DFT results

When tetragonal cobalt zinc nitride Co2Zn2N (space group P4/mmm) is calculated with GGA-PBEsol, the K_0 is 189 GPa.

We ran r²SCAN+rVV10 on HgZn15Ga2Al2S16Cl12 (space group P2) and found that its shear modulus of elasticity is 19 GPa and its Young's modulus is 47 GPa.

When a H interstitial in orthorhombic sodium tantalum niobium oxide Na2TaNbO4 (space group Pmma) is calculated with the study of a defect (r²SCAN+rVV10, against HSE06's band edges), the energy of formation of the defect with the Fermi energy at the gap centre, in the growth limit that favours it is 2.78 eV and the formation energy of interstitial H⁺ with the Fermi level at the valence band maximum is 1.62 eV.

When rhombohedral strontium magnesium tin oxide SrMgSn2O6 (space group R-3) is calculated with r2SCAN meta-GGA, the magnetization M is 0.00 μB per atom.